Simulation summary

When Li3As4O12 [P-1] is calculated with r²SCAN, the bulk modulus K is 101 GPa. We ran r²SCAN on Mg3ZnO4 [C2/m] and found that its bulk modulus K is 173 GPa. When Th2Co2In [P4/mbm] is calculated with r²SCAN, the bulk modulus K is 70 GPa. When NaHg11Zn5RuO18 [P1] is calculated with r²SCAN, the bulk modulus K is 35 GPa. When TlSn2Sb [I-42d] is calculated with r²SCAN, the bulk modulus K is 35 GPa. We ran r²SCAN on Fe2TcIn [I4/mmm] and found that its bulk modulus K is 147 GPa. When Hf2WC3 [Immm] is calculated with r²SCAN, the bulk modulus K is 291 GPa. We ran r²SCAN on La3In2Al3O12 [Ia-3d] and found that its bulk modulus K is 155 GPa. When Sc2Ti2Cu2C3 [P-3m1] is calculated with r²SCAN, the bulk modulus K is 140 GPa. We ran r²SCAN on Ca2TiO4 [Pbca] and found that its bulk modulus K is 148 GPa. When Cd2Al4S7 [Cmm2] is calculated with r²SCAN+rVV10, the bulk modulus K is 47 GPa. When Ir2Be2Zn [P4/mbm] is calculated with r²SCAN, the bulk modulus K is 223 GPa. We ran r²SCAN on TlSi18As6 [P-31m] and found that its bulk modulus K is 39 GPa. When Li2Pt2In [R-3m] is calculated with r²SCAN+rVV10, the bulk modulus K is 109 GPa. When KLaBiSb3O11 [P23] is calculated with r²SCAN+U, the bulk modulus K is 124 GPa. When Y4CuAu3Si4 [P63/mmc] is calculated with r²SCAN, the bulk modulus K is 106 GPa. We ran r²SCAN+rVV10 on AuSnF9 [P-3] and found that its bulk modulus K is 27 GPa. We ran r²SCAN on RbHf3TiN5 [P21/m] and found that its bulk modulus K is 175 GPa. When CoGa5(BO3)6 [P321] is calculated with r²SCAN, the bulk modulus K is 219 GPa. We ran r²SCAN on Ni8Ti7TaO24 [R3] and found that its bulk modulus K is 198 GPa. When V2NiPt5 [P4/mmm] is calculated with r²SCAN, the bulk modulus K is 243 GPa. We ran r²SCAN on HfZrO4 [I-4m2] and found that its bulk modulus K is 190 GPa. When Ni5Sn12 [P4/mmm] is calculated with r²SCAN, the bulk modulus K is 84 GPa. When GdCuMg7Hg23Te32 [Cm] is calculated with r²SCAN+rVV10, the bulk modulus K is 42 GPa. When LiSi2N3 [Pbcn] is calculated with r²SCAN, the bulk modulus K is 174 GPa. When GdNb2O6 [P-1] is calculated with r²SCAN, the bulk modulus K is 125 GPa. We ran r²SCAN on Y2Tc3Ga [P63/mmc] and found that its bulk modulus K is 150 GPa. When Na5In2Ga3O10 [I-4] is calculated with r²SCAN+rVV10, the bulk modulus K is 61 GPa. When Ca4SnGe [P21/m] is calculated with r²SCAN, the bulk modulus K is 35 GPa. When Ni37Os2O40 [P-1] is calculated with r²SCAN+U, the bulk modulus K is 207 GPa. When MgV6Cu7 [C2/m] is calculated with r²SCAN, the bulk modulus K is 134 GPa. We ran r²SCAN on In2Sn2O7 [Fd-3m] and found that its bulk modulus K is 187 GPa.